Computed values

The (10-11) face of calcium titanate (R-3) (17.4 Å thick film) was studied in PET-OMAD-S (machine-learned potential), where its surface energy γ equals 0.99 J/m2.

Sr2LaSc3Sn2O12 (R3) was studied in mBJ, where its hole effective mass (harmonic mean over directions) equals 2.323 mₑ.

Within PBEsol, the neutral point defect V_Fe (next to 8 Fe) in Fe7Pt (Im-3m) (32-atom supercell, Pt-rich conditions) is found to have a defect formation energy of 2.16 eV.

zinc metasilicate (Ibam) was studied in DD-r²SCANH, where its calculated widest DOS gap near the Fermi level E_F equals 7.771 eV and its calculated E_LUMO − E_HOMO equals 7.771 eV.

Within HSE06, the (110) surface of Mg5In4Al (P4/mmm) (4.5 Å film) is found to have a calculated band gap E_g of 0.00 eV.

A neutral Bi vacancy (site 1 of 2) in a sheet of Bi2O2BrI (24-atom cell, from the pure elements) was studied in PBEsol (remark: doubtful), where its defect formation energy equals 5.72 eV.

Within HSE06, the (10-10) face of RuCoCu (P-3m1) (6.7 Å thick film) is found to have a maximum local spin moment of 2.273 μB.

InGa2B2N5 (P1) was studied in r2SCAN, where its density ρ equals 6.025 g/cm³, its mean nearest-neighbour (NN) spacing equals 1.709 Å, its lattice parameter along the a axis equals 5.268 Å, its cell parameter along the b axis equals 6.035 Å, its unit cell dimension c equals 6.618 Å and its Ga–neighbour distance averaged over the 4 closest atoms equals 1.950 Å.

The (110) face of CaIrO3-type magnesium metagermanate (10.8 Å thick film) was studied in PBEsol, where its surface energy γ equals 1.65 J/m2.

Within SevenNet-0 (machine-learned potential), the (100) surface of Ti2VPd8 (C2/m) (13.1 Å film) is found to have a surface energy γ of 1.58 J/m2.

Within PBEsol, the neutral point defect V_Ti in ZrTiFe2 (P4/mmm) (supercell size: 32 atoms, reference: pure elements) is found to have a defect formation energy of 4.26 eV.

The point defect Sb_S in GaSF (Pnnm) (1/8 substitution) was studied in r²SCAN+D3(BJ), where its calculated E_LUMO − E_HOMO equals 0.909 eV.

AgInTe2 (Pna21) was studied in r2SCAN, where its ΔH_f equals -0.37 eV/atom. When AgInTe2 (I-42d) is measured, the formation enthalpy is -123 kJ/mol.

PtSi2 (Pnnm) was studied in HSE12+SOC, where its electronic density of states near the Fermi level (within about 0.2 eV) equals 0.236 states/eV per atom.

Cs4PtO4 (C2/m) was studied in PBEsol, where its volume per atom equals 23.5 Å3/atom.

Sc4CP2 (Pbam) was studied in PBEsol, where its lowest optical-branch frequency at the BZ center (negative for an imaginary mode) equals 116.9 1/cm.

The neutral point defect Sc_Ir in CsCl-type ScIr (32-atom supercell) was studied in HSE06, where its calculated E_LUMO − E_HOMO equals 0.000 eV, its cell spin magnetic moment equals 0.000 μB and its maximum local spin moment equals 0.000 μB.

Within r2SCAN, UMoB4 (Cmmm) is found to have an electronic density of states near the Fermi level (within about 0.4 eV) of 0.519 states/eV per atom, a spin polarisation in the vicinity of the Fermi level of 23.20 % and a maximum local spin moment of 1.519 μB.

The neutral point defect V_Zr in C15 ZrFe2 (Fd-3m) (24-atom supercell) was studied in r2SCAN, where its electronic density of states near the Fermi level (within about 0.4 eV) equals 0.639 states/eV per atom, its spin polarisation in the vicinity of the Fermi level equals -31.51 %, its cell spin magnetic moment equals 27.58 μB and its maximum local spin moment equals 2.510 μB.

A (0001) surface slab of iridium (ca. 13 Å thick, outermost iridium exchanged for ruthenium) was studied in HSE06, where its E_vac − E_F equals 5.02 eV.

Within PBEsol, the (101) surface of K2SCl4Br2 (I4/m) (22.7 Å film) is found to have a surface energy γ of 0.07 J/m2.

The point defect Au_Pt (site 2 of 2) in RhPt4Pd7 (P-3m1) (doped with 8.33% gold) was studied in r2SCAN, where its lattice parameter along the a axis equals 2.762 Å, its average of the 12 shortest interatomic distances from the doping site equals 2.790 Å and its relative change in volume per atom equals 0.412 %.

V4InC2Sb (P-6m2) was studied in PBEsol, where its ΔH_f equals -0.39 eV/atom.

The (100) face of Ti5WZn2 (I4/mmm) (9.0 Å thick film) was studied in HSE06 (remark: doubtful: it includes the strain energy of another functional's geometry), where its surface energy γ equals 2.16 J/m2.

A 2D sheet of Ta2BSe2 (R-3m) (1L nanosheet) was studied in rev-vdW-DF2 (remark: doubtful: it includes the strain energy of another functional's geometry), where its ΔH_f equals -0.79 eV/atom.

CdZnSiGeAs4 (I-4) was studied in LDA+U, where its volume per atom equals 22.5 Å3/atom.

The neutral point defect Sb_P in GaAl2PSb2 (Cm) (supercell size: 30 atoms, reference: pure elements) was studied in PET-MAD-S 1.6 (machine-learned potential), where its defect formation energy equals 0.66 eV.

Ge2SnCl7F (Cm) was studied in r²SCAN+rVV10, where its density ρ equals 3.178 g/cm³, its mean nearest-neighbour (NN) spacing equals 2.292 Å, its lattice parameter along the a axis equals 11.12 Å, its cell parameter along the b axis equals 8.731 Å, its unit cell dimension c equals 6.052 Å and its angle β between the conventional lattice vectors a and c equals 109.1 °.

A (101) surface slab of BaRu2As2 (thickness ≈ 8 Å, indices referred to the ordered cell) was studied in PBEsol, where its electronic density of states near the Fermi level (within about 0.2 eV) equals 0.945 states/eV per atom.

SrMg2V2O8 (R3m) was studied in MGGAC, where its electron band mass equals 4.36 mₑ.

Within HSE06, the (110) face of Ta5Nb4Ru (P4/mmm) (9.1 Å thick film) is found to have an electronic density of states near the Fermi level (within about 0.2 eV) of 0.705 states/eV per atom.

Within LDA, the (110) face of PdNiIn2 (Fm-3m) (9.0 Å thick film) is found to have a calculated band gap E_g of 0.00 eV.